First-principles data

When an antipolar Pbca ZrO2 (001) slab in vacuum (6 cation layers) (hkl with respect to a = 10.1 Å, b = 5.3 Å, c = 5.1 Å, bare surfaces, 1 La on Zr sites and 1 interstitial H per 53 Å² supercell, dopants in cation layer 2 from the surface) is calculated with PBEsol on r2SCAN+rVV10 geometries (remark: not checked against measurements), the dissolution energy of hexagonal La2O3 together with H2O (displaced host cations form monoclinic ZrO2) is -0.696 eV per La and the change in the vacuum level difference across the slab relative to the undoped slab (surface closer to the dopants minus surface farther away) is 0.07 eV.
When a freestanding Hf0.5Zr0.5O2 membrane with (001) faces and 6 cation layers, derived from the monoclinic P21/c polymorph (Hf and Zr in alternate planes, 2×1 cell, bare, doped with 2 La for Hf and 1 O vacancy per 53 Å² cell, dopants in the middle layers) is calculated with PBEsol on r2SCAN+rVV10 geometries (remark: not checked against measurements), the La dissolution energy from hexagonal-phase La2O3, with monoclinic HfO2 as by-product is 0.389 eV per La.
When a freestanding HfO2 membrane with (111) faces and 6 cation layers, derived from the monoclinic P21/c polymorph (2 substitutional La (Hf site, central layers) and 1 V_O per 49 Å² supercell, clean slab) is calculated with PBEsol on r2SCAN+rVV10 geometries (remark: not checked against measurements), the La dissolution energy from hexagonal-phase La2O3, with monoclinic HfO2 as by-product is 0.848 eV per La and the magnitude of the dopant-induced change in the vacuum potential step across the slab is 0.12 eV.